Calculated properties

[DFT (PBEsol)] NbOI2-type TiOBr2 monolayer, structure relaxed starting from a polar configuration (remark: not checked against measurements): lattice constant along the M–O chain axis = 3.748 Å, unit-cell length along the halogen-bridged direction = 7.225 Å, out-of-plane distance Δz between the two surface atomic planes = 3.62 Å, metal dimerization, long minus short metal-metal distance across the halogen bridges = 0.000 Å, 2D in-plane polarisation = 193 pC/m, effective charge per metal atom averaged over the polar displacement = 9.4 e
[DFT (r2SCAN)] NbOI2-type HfOBr2 monolayer, structure relaxed starting from a polar configuration (remark: not checked against measurements; it has no polar well): lattice constant along the M–O chain axis = 3.937 Å, unit-cell length along the halogen-bridged direction = 7.723 Å, out-of-plane distance Δz between the two surface atomic planes = 3.77 Å, metal dimerization, long minus short metal-metal distance across the halogen bridges = 0.000 Å
[DFT (LDA)] NbOI2-type HfOI2 monolayer, structure relaxed starting from a polar configuration (remark: not checked against measurements; it has no polar well): lattice constant along the M–O chain axis = 3.935 Å, unit-cell length along the halogen-bridged direction = 8.002 Å, out-of-plane distance Δz between the two surface atomic planes = 4.12 Å, metal dimerization, long minus short metal-metal distance across the halogen bridges = 0.003 Å